Calculated properties

hybrid DFT (HSE06) gives trigonal C2 P2 Ti1 V3 (No. 156) a density of states N(E) averaged over approximately EF ± 0.4 eV of 0.286 states/eV per atom. DFT (r2SCAN) predicts that a trigonal Ag1 Pd1 S4 V2(11-20) slab (No. 164) (t_film = 4.7 Å) has a work function of 4.89 eV. DFT (r2SCAN) gives a neutral aluminum vacancy defect (next to 6 Al and 8 Co) in orthorhombic Al5 Co4 Ir1 (No. 65) (40-atom simulation cell) a density of states N(E) averaged over approximately EF ± 0.4 eV of 0.296 states/eV per atom. DFT (r2SCAN) predicts that cobalt substituting for ruthenium (next to 1 In, 7 Nb and 6 Ru) in rhombohedral In1 Nb3 Ru4 (No. 166) (sublattice concentration 1/16) has a density of states N(E) averaged over approximately EF ± 0.4 eV of 0.703 states/eV per atom.